Simulation summary

Compound & Symmetry & System & Theory & Remark & Result \\
\hline
molybdenum (Mo) & Im$\bar{3}$m, no. 229 & I at a vacancy trap site & PBEsol on rescaled r²SCAN geometries & not checked against measurements; the small cell strains the interstitial, raising its energy & log10 of the vacancies per host atom needed to trap half of the I (100 °C) -141.4; log10 of the vacancies per host atom needed to trap half of the I (400 °C) -78.1; log10 of the vacancies per host atom needed to trap half of the I (800 °C) -48.8 \\
amorphous indium gallium zinc oxide with an atomic ratio of In:Ga:Zn = 3:1:1 & - & O atom (of a hydroxyl; neighbours Zn at 2.02 Å (which has 4 O), In at 2.19 Å (6 O), In at 2.35 Å (6 O); H at 0.990 Å; 0.99 Å from the defect) at interstitial H (charge +1; as a hydroxyl; nearest metals Zn at 2.3 Å, In at 2.6 Å, In at 2.6 Å, In at 2.6 Å and In at 3.0 Å) & r²SCAN with a full core hole & such values missed their lab check; a learned potential made the glass; the structure isn't a minimum in HSE06; includes a lasting rearrangement of the glass & shift of the onset of the O K-edge absorption (relative to the same atom without the defect) 2.07 eV; shift of the centroid of the O K-edge absorption (relative to the same atom without the defect) 1.13 eV \\
hafnium orthosilicate (HfSiO$_{4}$) & I4$_{1}$/amd, no. 141 & lanthanum-on-hafnium substitution, spin magnetic moments of 2 and 1 μB in charge states +1 and 0, respectively & DD-r²SCAN & the carrier changes its orbital on the way; from an extrapolated curve; such barriers missed their lab check, and real ones can be far lower & classical capture barrier from the configuration-coordinate curves (hole capture at charge 0) 0.04 eV \\
clean W(110) surface & - & O atom (in C4H10O2P; bonded to H and P, and to W of the surface) of reacted BuPO3H2 (split into C4H10O2P (on W) and OH (on W)), adsorption density 0.67 nm⁻² & r²SCAN on r²SCAN+rVV10 geometries & other products may be lower & Bader charge of O (ground state) -1.45 e; Bader charge of O (with the core hole, counting its charge) -0.95 e; adsorbate's gain of Bader electrons with the core hole (which overstates the charge transfer) 0.60 \\
HfZrO4 & Pc & N on O's site, on the O site with 2 Hf + 2 Zr neighbours at a mean 2.19 Å, net spin 0 μB at charge +7 and 1 μB at charge +6, in a metastable form at charge +6 & HSE & it has rearranged away from the named sites; one charge is never the lowest (negative U); an unsure charge correction; a lower structure may be missing; the host also self-traps holes; such energies were too low in their lab check & vertical emission energy if radiative (hole capture at charge +6) 2.59 eV \\
zinc(II) oxide (ZnO) & - & copper-on-zinc substitution neighboring a gallium-on-zinc substitution, charge +1, spin 1/2, about C1 symmetry, nucleus: Zn with 4 O at 1.96 to 1.99 Å, 3.17 Å from the atom with the most spin & HSE & the isotropic part lacks core polarization & isotropic ⁶⁷Zn hyperfine coupling a -1.57 MHz; axial ⁶⁷Zn hyperfine coupling b (A∥ = a + 2b) -0.20 MHz \\
Cu on Ga's site near the interface of amorphous SiO2 on amorphous InGaZnO4 & - & 2.8 Å into the amorphous InGaZnO4 from interface 1 & r²SCAN & one site in one model; the glass itself may hold the carrier; includes a wider rearrangement of the stack; involves a charge at which the stack's own anions bond to each other & transition level above valence band of amorphous InGaZnO4 (+1/-1) 0.31 eV \\
water molecule added to amorphous gallium–zinc oxide (Ga:Zn = 1:2), either intact or as two hydroxyl groups & - & at a site beside a void where it rests at charge 0 as two hydroxyls, with O bonded to Ga at 1.86 Å, Ga at 1.88 Å, and O bonded to Zn at 2.01 Å, Zn at 2.06 Å, Zn at 2.07 Å, Fermi level at the conduction band minimum, against water vapour & HISS & a learned potential made the glass; not checked against measurements, and a related check on crystals missed; without dispersion; one site in one model; includes a lasting rearrangement of the glass & formation energy (charge 0) -1.43 eV \\